| compound | space group | case | method | relative volume change [%] |
|---|---|---|---|---|
| SnC | P6_3mc | at 4 GPa | PBEsol | -2.726 |
| AlTaSe4 | P-6m2 | at 0.5 GPa | PBE+D3(BJ) | -1.082 |
| SnSb2O4 | R-3m | at 1 GPa | PBE+D3(BJ) | -1.708 |
| Pt2Si | I4/mmm | at 2.5 GPa | PBE | -1.166 |
| Sn4Si4C5Ge3 | P3m1 | at 6 GPa | rev-vdW-DF2 | -6.170 |
| Tl3AsSe3 | R3m | at 1 GPa | r2SCAN | -4.391 |
| Ba3Au2 | R-3 | at 1 GPa | PBEsol | -3.852 |
| InAl3N4 | P3m1 | at 8 GPa | PBEsol | -4.032 |
| MgSnO2 | P4mm | at 6 GPa | PBE+D3(BJ) | -15.36 |
| lonsdaleite (C) | P6_3/mmc | at 8 GPa | PBEsol | -1.704 |
| ZrAgTeSe | R3m | at 8 GPa | PBEsol | -8.706 |
| CoCuIn2 | P-6m2 | at 6 GPa | PBEsol | -5.208 |
| WMo2N3 | P6_3/mmc | at 7.5 GPa | r2SCAN | -1.893 |
| Te-I | - | at 1.5 GPa | PBE+D3(BJ) | -3.883 |
| YNbO4 | P-4m2 | at 8 GPa | PBE | -4.490 |
| HfSi3C2Ge2 | P3m1 | at 4 GPa | PBE | -2.959 |
| chalcopyrite MgSiN2 | I-42d | at 7.5 GPa | PBE | -3.944 |
| K2Hg2BiSb | P-6m2 | at 1 GPa | PBEsol | -5.641 |
| Pb2ZnS2Te | I4mm | at 1.5 GPa | PBE | -3.620 |
| ordered HfS0.5SeTe0.5 | P3m1 | at 1 GPa | PBE+D3(BJ) | -2.665 |
| YAl2Si2 | P-3m1 | at 6 GPa | PBEsol | -6.132 |
| AlB5N5P | P3m1 | at 8 GPa | PBE+D3(BJ) | -16.19 |
| Sr2ZrSnO6 | P4/mmm | at 3 GPa | PBE | -1.926 |
| ScCu2GaO4 | P-3m1 | at 3 GPa | PBEsol | -1.975 |